DD-RSH-CAM run on triclinic hafnium zirconium oxide HfZrO4 [P-1], N on the O site, ordered alloy, Wyckoff position 2i with 1 Hf, 2 Zr and 1 O neighbors at an average distance of 2.20 Å (remark: this method missed its lab check) finished: (2+/4+) defect level above the top of the valence band = 2.18 eV, (2+/4+) defect level below the bottom of the conduction band = 4.33 eV, (0/2+) defect level above the top of the valence band = 2.59 eV, (0/2+) defect level below the bottom of the conduction band = 3.92 eV, (−/0) defect level above the top of the valence band = 2.85 eV, (−/0) defect level below the bottom of the conduction band = 3.66 eV
HSE06 (partly with r2SCAN force constants) + T-matrix and Boltzmann transport run on beta-Si3N4 [P63/m], B on the Si site, direction-averaged, q = -1, n_def = 1e20 cm⁻³, carrier-phonon scattering not included (remark: the same calculation in r2SCAN missed its lab check on dopants that give free carriers; the defect's scattering is probably a little low; this method makes the pure crystal's conductivity far too high) finished: phonon thermal conductivity at 300 K with defect-induced force-constant changes but no mass difference = 176 W/m·K
rev-vdW-DF2 run on B at a subsurface interstitial site of Ru(0001), B coverage of 1.7 atoms/nm², most favorable site at most 2.15 Å beneath the surface finished: max. host atom displacement = 1.03 Å, E_strain(host) = 2.25 eV
HSE06 on r2SCAN geometries run on amorphous InGaZnO4 of low density (5.24 g/cm³), Zn atom (bonded to 4 O; 2.54 Å from the defect) at interstitial H (charge -1; as a hydroxyl; nearest metals Zn at 2.5 Å, In at 2.7 Å, Zn at 2.7 Å, Ga at 3.0 Å and Zn at 3.2 Å) (remark: such values missed their lab check; a learned potential made the glass; metals trap two of the electrons, and in HSE06 such forms are almost never as stable as charge +1; includes a lasting rearrangement of the glass) finished: C_Q(⁶⁷Zn) = -27.0 MHz
transition-state theory on rev-vdW-DF2//r2SCAN+rVV10 run on non-crystalline SiO2 with 4.1 surface OH groups per square nanometer, reaction [C4H11O2Si]* + Ru(tmm)(CO)3 → [C4H11O2Si]Ru(tmm)(CO)2* + CO (Ru(tmm)(CO)3 = tricarbonyl(trimethylenemethane)ruthenium) at a full inhibitor layer of butyltrihydroxysilane (bound by Si(nBu)(OH)3 + H* → SiC4H11O2* + H2O; 2.8 per nm²), A = 1.45 nm², P = 10 Pa (remark: not checked against measurements; an unconfirmed saddle; one patch of a glass that a learned potential made; the slab has a lower form; with estimated vibrations) finished: activation energy of the reaction from the adsorbed state, from the local Arrhenius slope at 250 °C = 1.61 eV, log10 k_fwd (k_fwd in s⁻¹, adsorbed reactant) at 250 °C = -3.6, common logarithm of the rate coefficient for the reverse process (per second) at 250 °C = 10.3, log10 of the reaction probability per surface collision at 250 °C = -16.6
ωB97X-D3(BJ) run on gas-phase ligand exchange Ru(C2H5)Cp(CO)2 + AlCl3 → Ru(C2H5)Cl(CO)2 + AlCpCl2 finished: Ru–C bond distance (reacting bond, first reactant) = 2.25 Å, Mayer's bond order for the reacting ruthenium-carbon bond in the first-listed reactant = 1.82, Hirshfeld stockholder charge of the first reactant's ruthenium atom = 0.33 e, d(Al–Cl) of the reacting bond in the second reactant = 2.07 Å, Al-Cl Mayer BO (reacting bond, reactant 2) = 1.27, q(Al) (Hirshfeld, second reactant) = 0.54 e
r2SCAN ΔSCF run on diamond cubic Si [Fd-3m], Ga on Si's site next to Pt on Si's site, charge +1, atom: Si with 1 Pt at 2.35 Å and 3 Si at 2.37 to 2.38 Å, 2.3 Å from the defect (remark: such values missed their lab check; one k-point can split like atoms by about 0.3 eV; the frozen core may make Si's shifts 10 to 20% too large) finished: initial-state term of ΔEB(Si 2p) (defective minus perfect crystal) = 0.70 eV
r2SCAN+rVV10//rev-vdW-DF2 run on reaction Ti(CH3CH(CH3)O)2(NH2)* → Ti(CH3CH(CH3)O)2(NH)* + H* on N/Ti-terminated TiN(100) (remark: this method puts whole depositions too far uphill) finished: ΔE of reaction with adsorbates at infinite separation = 0.39 eV
ωB97M-V//PBE0-D3(BJ) run on gas-phase reaction NiHF → Ni + HF (remark: not checked against measurements) finished: ΔH‡ (298 K), one step = 198.4 kJ mol⁻¹, ΔG‡ (298 K, 1 bar), one step = 198 kJ mol⁻¹, ΔG‡ (500 K, 1 bar), one step = 198 kJ mol⁻¹, ΔG‡ (700 K, 1 bar), one step = 199 kJ mol⁻¹
r2SCAN ΔSCF on r2SCAN+rVV10 geometries run on clean m-HfO2(-111), Al atom (bonded to 3 C, and to O of the surface) of intact adsorbed AlEt3, surface coverage 0.76 nm⁻² (remark: its lab check passed, but had no case like this; its calibration, in a metal, may not carry over) finished: Al 2p3/2 core-electron binding energy (CEBE) from the adsorbate-free substrate's vacuum level on a scale anchored to one measured line = 77.38 eV
HSE06 hybrid DFT run on wurtzite AlN with Zn on 12.5% of the cation sites and Ti on 12.5% of the cation sites, stress-free, one quasi-random Al36Zn6Ti6N48 cell (remark: the same calculation in r2SCAN+rVV10 missed its lab check) finished: basal-plane high-frequency permittivity ε∞,11, 3 ∥ c = 4.75, extraordinary component of the high-frequency dielectric tensor, E ∥ c = 5.04
r2SCAN ΔSCF on r2SCAN+rVV10 geometries run on clean Ir(111) surface, surface Ir atom (bonded to 9 Ir, and to C of the adsorbate; 0.1 Å above the adsorbate-free surface's top heavy atom) beside reacted AlHMe2 (split into CH3Al (on Ir), H (on Ir) and CH3 (on Ir)), surface coverage 0.98 nm⁻² (remark: its lab check passed, but had no case like this; other products may be lower) finished: Ir 4f7/2 core-level binding energy (CLBE, Fermi-level reference, aligned to one measured peak) = 60.50 eV, ΔEB(Ir 4f7/2) relative to the substrate line = -0.31 eV, initial-state contribution to the Ir 4f7/2 core-level shift relative to the substrate peak = -0.41 eV, final-state (screening) contribution to the Ir 4f7/2 binding energy shift from the substrate line = 0.10 eV
r2SCAN+rVV10 on rescaled r2SCAN geometries run on cubic hafnium carbide HfC [Fm-3m], H bound to the Hf vacancy, 5 Hf neighboring H, off-lattice displacement of host C, counting the cost of forming the vacancy, H and Hf chemical potentials from gas-phase H2 and elemental Hf (remark: not checked against measurements) finished: solution energy without ZPE correction = 8.17 eV, dissolution energy with r2SCAN zero-point correction = 8.19 eV
r2SCAN meta-GGA run on 4H-SiC [P63mc], B interstitial, spin magnetic moments of 0 and 1 μB in charge states +3 and +2, respectively, metastable in charge state +2 (remark: this method missed its lab check) finished: (2+/3+) defect level above the top of the valence band = 0.96 eV, (2+/3+) defect level below the bottom of the conduction band = 1.65 eV
HSE06 hybrid DFT run on sinoite (Si2N2O), O-on-N antisite neighboring a missing Si atom, charge -2, spin 1/2, about C1 symmetry, nucleus: O with 2 Si at 1.62 Å, part of the defect, 3.04 Å from the atom with the most spin finished: isotropic ¹⁷O HFCC = 2.01 MHz, anisotropic part b of the ¹⁷O hyperfine interaction (A∥ = a_iso + 2b) = -0.24 MHz, ¹⁷O quadrupolar coupling constant CQ = -4.94 MHz, quadrupolar asymmetry parameter ηQ = 0.33, N↑ − N↓ in the atom's Voronoi cell = -0.001 electrons
r2SCAN+rVV10//rev-vdW-DF2 run on the reaction Mo(NH2)Cl3* → MoCl3* + NH2* on Mo/N-terminated β-Mo2N(001) (remark: this method puts whole depositions too far uphill; may include the slab's own magnetism) finished: ΔE of reaction with adsorbates at infinite separation = 0.92 eV
optB88-vdW on rev-vdW-DF2 geometries run on bare anatase TiO2(101), ordered monolayer of the thiol C11H22S (R-SH → RS* + H*, R = undec-10-enyl, H* on a surface anion) (remark: not checked against measurements; a small difference, which magnifies errors; at one density or more, protons moved, so the layer isn't quite the equation's product) finished: ΔE per added molecule (2.58 → 3.45 molecules/nm², ΔE < 0 favorable) = -1.8 eV, ΔE per added molecule (3.45 → 5.17 molecules/nm², ΔE < 0 favorable) = -1.9 eV
harmonic transition-state theory on rev-vdW-DF2 run on CH3C(CH)O* → CH3C(C)O* + H* on Ni(111) (remark: this method missed its lab check on barriers) finished: decadic logarithm of the forward rate coefficient in s⁻¹ at 200 °C = 7.8, decadic logarithm of the forward rate coefficient in s⁻¹ at 300 °C = 8.7, decadic logarithm of the forward rate coefficient in s⁻¹ at 400 °C = 9.4, log10 of the reverse rate constant in s⁻¹ at 300 °C, per site at unit coverages = 7.9
r2SCAN meta-GGA run on Ag segregated to the coincidence interface between Cu(001) and TiN(001), solute coverage 1 atom per 0.83 nm², 13:9 coincidence cell, 33.7° rotation, TiN strained 1.5% and 1.5% (remark: not checked against measurements; an idealized interface, with no sites tried inside the TiN) finished: solute segregation energy to the lowest-energy site from a substitutional site in bulk Cu (negative if bound) = -0.59 eV
HSE06 on r2SCAN geometries run on a-In–Ga–Zn–O with cation ratio In:Ga:Zn = 2:2:1, O atom (bonded to 2 In and 1 Zn; 3.54 Å from the defect) at interstitial H (charge +1; as a hydroxyl; nearest metals Ga at 2.5 Å, Zn at 2.6 Å, In at 2.8 Å, In at 2.8 Å and In at 3.0 Å) (remark: such values missed their lab check; a learned potential made the glass) finished: ¹⁷O NMR quadrupolar coupling parameter C_Q = 5.06 MHz
ωB97M-V//r2SCAN+rVV10 run on AlMe2(OiPr) adsorbed on bare Si0.5Ge0.5(100), with buckled dimers (p(2×2)), coverage 0.82 per nm², reacted: split into AlC4H10O (on Ge and Si) and CH3 (on Si), 1 Al-C bond opened (remark: the same calculation in r2SCAN+rVV10 missed its lab check; one random arrangement of the alloy; counts from the monomer, though the vapour can be largely dimers; other products may be lower) finished: adsorption energy of the reacted state relative to the gas-phase molecule (negative if exothermic) = -3.50 eV
dielectric-dependent range-separated hybrid r2SCAN run on F atom adsorbed on the surface of a freestanding 1T-PtS2 monolayer finished: most stable charge state for EF at midgap = 0.00 e, maximum stable defect charge q_max = 1 e, lowest thermodynamically stable charge state = -1 e
r2SCAN meta-GGA run on the Σ3 (111)[1-10] symmetric tilt grain boundary in fcc Rh finished: nearest-neighbour Rh–Rh distance = 2.68 Å
ωB97M-V//PBE0-D3(BJ) run on gas-phase reaction SeH(OH) → Se + H2O (remark: not checked against measurements; the products need a change of spin) finished: ΔH‡ (298 K), one step = 177.5 kJ mol⁻¹, ΔG‡ (298 K, 1 bar), one step = 178 kJ mol⁻¹, ΔG‡ (500 K, 1 bar), one step = 179 kJ mol⁻¹, ΔG‡ (700 K, 1 bar), one step = 180 kJ mol⁻¹
r2SCAN meta-GGA run on interstitial molecular O2 in amorphous In-Ga-Zn-O with In:Ga:Zn of 4:1:1, located by a void, where at net charge 0 it sits as triplet molecular O2, one end forming a 2.49 Å In–O bond and the other O free of metal bonds (remark: a learned potential made the glass; not checked against measurements, and a related check on crystals missed; one site in one model; includes a lasting rearrangement of the glass) finished: effective electron correlation energy (U) = 0.06 eV
r2SCAN meta-GGA run on interstitial O at the coincidence interface of tetragonal MoSi2(110) with Ta-terminated WC-type TaN(0001), one solute atom per 0.71 nm², matched at 4:9 surface cells, rotated by 0.1°, TaN strained by 2.8% and 2.5% (remark: this method missed its lab check; an idealized interface, with no sites tried inside the TaN; the host has moments that may be an artifact; the conductor would break within itself first) finished: change in ideal work of separation per segregant atom, Rice-Wang thermodynamic model, segregant on the MoSi2 fracture surface (negative if embrittling) = -0.35 eV, ΔW_sep (solute on the MoSi2 fracture surface) = -0.08 J/m2
r2SCAN meta-GGA run on wurtzite-type AlN with gallium substituted on 4.17% and lutetium on 4.17% of the cation sites, stress-free, Al44Ga2Lu2N48 SQS supercell, one configuration finished: low-frequency dielectric constant for E ⊥ c, clamped cell = 8.07, static k value along c at fixed strain = 9.54
detailed balance with unit sticking on r2SCAN+rVV10//rev-vdW-DF2 run on Al(CH3)Br2 adsorbed on Mo(111) (remark: the same calculation in rev-vdW-DF2 missed its lab check on binding energies) finished: log10 of the thermal desorption rate constant k_des in s⁻¹ at 200 °C = -26.3, log10 of the thermal desorption rate constant k_des in s⁻¹ at 300 °C = -18.6, log10 of the thermal desorption rate constant k_des in s⁻¹ at 400 °C = -13.2
rev-vdW-DF2 with HSE06 band edges run on wurtzite CdSe [P63mc], interstitial Zn, with the pure elements as reservoirs (remark: a lower state may be missing; the guest may have taken a host atom's site; not checked against measurements) finished: defect formation energy E^f for a mid-gap Fermi level = 0.30 eV, stable charge state q at midgap EF = 2 e
ωB97X-D3(BJ) run on gaseous SnF2(NH2), name: amidodifluorotin finished: zero-point energy = 0.780 eV, min. harmonic vib. freq. = 98 cm-1, maximum harmonic wavenumber ν̃_max = 3622 cm-1
harmonic transition-state theory on RPBE//rev-vdW-DF2 run on RhCl(PF3)2* + H* → Rh(PF3)2* + HCl* on RhAl(110) (Al/Rh termination) (remark: only an estimate, as no saddle converged) finished: log10 k_fwd (s⁻¹ per site, unit coverages) at 200 °C = 7.0, log10 k_fwd (s⁻¹ per site, unit coverages) at 300 °C = 8.1, log10 k_fwd (s⁻¹ per site, unit coverages) at 400 °C = 8.9, log10 of the reverse rate constant in s⁻¹ at 300 °C, per site at unit coverages = 9.6
r2SCAN with half a core hole run on amorphous In-Ga oxide (In:Ga = 1:1), O atom (neighbours Ga at 1.86 Å (which has 4 O), In at 2.23 Å (6 O), In at 2.31 Å (5 O), In at 2.31 Å (6 O)), defect-free, quenched sample 3, 1 eV broadening, energy scale calibrated to ZnO's measured peak (remark: not checked against measurements; a learned potential made the glass) finished: O K-edge absorption cross section at the 1st of 2 peaks = 1.01 Mb, O K-edge XANES peak height (absolute cross section, 2nd of 2 peaks) = 1.15 Mb